Calculated properties

Q: What does transition-state theory on r²SCAN+rVV10 (no better than guessing on published processes) give for the initial uptake of SiH2I2 after the inhibitor (dimethylamino)trimethylsilane (100 Pa; a layer with a one-molecule gap in each cell wherever it stays, which leaves SiOCH with none) on Si(100)-(2×1), with one H on each dimer atom versus methylated amorphous SiO2 (a model of SiOCH), with 2.8 Si-CH3 and 1.4 OH per nm² (precursor supplied at 10 Pa) (remark: this method missed its lab check on sticking probabilities; first steps on ideal surfaces, not a film's selectivity; one patch of a glass that a learned potential made; the limits are for a further step that takes 1 s or no time; the slab may have a lower form; this approach missed its lab check on selectivity; uptake on H-terminated Si is rough)?
A: The decadic logarithm of the rate of uptake on H-terminated Si normalised to that on SiOCH (lower bound, 250 °C) is -7.3, the decadic logarithm of the rate of uptake on H-terminated Si normalised to that on SiOCH (lower bound, 400 °C) is -5.2, the decadic logarithm of the rate of uptake on H-terminated Si normalised to that on SiOCH (lower bound, 550 °C) is -3.9, the upper bound of log₁₀ of the uptake rate on hydrogen-terminated silicon relative to SiOCH at 250 °C is -5.4, the upper bound of log₁₀ of the uptake rate on hydrogen-terminated silicon relative to SiOCH at 400 °C is -3.8 and the upper bound of log₁₀ of the uptake rate on hydrogen-terminated silicon relative to SiOCH at 550 °C is -2.7.